First-principles data

Y16O21N2 (P1, triclinic) | HSE | net spin moment: 0.00 μB/atom
Ga3OCl5 (P-1, triclinic) | r²SCAN | net spin moment: 0.00 μB/atom
ScGaAlN3 (Cc) | r²SCAN | net spin moment: 0.00 μB/atom
Rh2CaP2 (I4/mmm, tetragonal) | revTPSS | net spin moment: 0.00 μB/atom
Sn2La4O (I4/mmm, tetragonal) | r²SCAN | net spin moment: 0.22 μB/atom
Ge5As5P16 (P-1, triclinic) | r2SCAN+rVV10 | net spin moment: 0.00 μB/atom
zinc silicon arsenide (P-42c, tetragonal) | r2SCAN+rVV10 | net spin moment: 0.00 μB/atom
Zn4MgCaN4 (P-3m1, trigonal) | r²SCAN | net spin moment: 0.00 μB/atom
stannite Cu2ZnSiS4 (I-42m) | HSE | net spin moment: 0.00 μB/atom
germanium selenide (Pmc2_1, orthorhombic) | optB86b-vdW | net spin moment: 0.00 μB/atom
Sn3Li10Na2Sb (P4/mmm, tetragonal) | r²SCAN | net spin moment: 0.00 μB/atom
RuScSb (P4_2/mmc, tetragonal) | r²SCAN | net spin moment: 0.00 μB/atom
Ga2NiNa (Cmcm, orthorhombic) | r2SCAN+rVV10 | net spin moment: 0.00 μB/atom
Hf3NH3 (R3m, rhombohedral) | r²SCAN | net spin moment: 0.00 μB/atom
Te2Se (P2/c, monoclinic) | r²SCAN | net spin moment: 0.00 μB/atom
B2 AlRe | r²SCAN | net spin moment: 0.00 μB/atom